Computed values

crystal  space group  system  theory  remark  result
CoRu  Pmma, no. 51  dilute In impurity  r2SCAN  -  enthalpy of dissolution per In atom 0.57 eV; solution enthalpy ΔH_sol of In at the solid solubility limit 0.89 eV; ΔV per In atom 6.2 Å3
Zn3BeTe4  I-42m  -  DD-r²SCANH with spin-orbit coupling  -  theoretical bandgap 2.74 eV
Sc2GeSe4  Fd-3m  -  r²SCAN+rVV10  -  density ρ 4.46 g/cm³; decomposition energy (negative if stable) 88 meV per atom; cohesive energy (E_coh) 4.72 eV atom⁻¹
Fe3Zn  Cmmm  -  r2SCAN  the magnetic order is undecided  magnetic moment per atom 0.00 μB/atom
Cu2MnSiTe4  I-42m, no. 121  -  r²SCAN+rVV10  -  E_f -0.20 eV atom⁻¹
TeSeO4  Cc  -  r²SCAN+rVV10  -  self-trapped hole level depth 1.30 eV; self-trapped hole (STH) binding energy 0.47 eV
melilite-type Be2GeLa2O7  -  -  r2SCAN  -  density ρ 5.44 g/cm³; decomposition energy (negative if stable) -22 meV per atom; cohesive energy (E_coh) 6.34 eV atom⁻¹
K2PdF5  Cmcm  (110) surface  HSE06, as a correction to r²SCAN+rVV10  about 2.1 eV more on a face of like energy  HSE06-calculated ionization energy (IE) 5.30 eV; E_vac − E_CBM (HSE06, most stable face) 2.34 eV
NScTi2(100)  Cmmm, no. 65  -  the study of adsorption in HSE06 (starting from r²SCAN's structures)  -  energy of oxygen adsorption with the Heyd–Scuseria–Ernzerhof (HSE06) functional -3.296 eV
Ga2AlN3  Imm2  -  DD-RSH-CAM with spin-orbit coupling  -  theoretical DD-RSH-CAM minimum direct gap minus fundamental gap 0.00 eV
HSn3Zr5  P6_3/mcm, no. 193  -  r2SCAN  -  atomic volume 20.4 Å^3/atom
Ga24InNb7  P4/mmm, no. 123  -  r2SCAN  -  E_f -0.22 eV atom⁻¹
BiGdS3(101)  Pnma, no. 62  against: GaAs  r²SCAN+rVV10  -  ionization potential (semilocal DFT) 6.27 eV; electron affinity at the semilocal level 4.31 eV
NaCo2Si3  Cmcm  -  r²SCAN+rVV10  -  shear elastic modulus 63 GPa; Young's modulus 162 GPa
Bi2FeGaO6  R3, no. 146  -  r2SCAN  -  E_f -1.55 eV atom⁻¹
CuNSc3(101)  Imma, no. 74  -  r2SCAN  -  surface formation energy 1.53 J/m2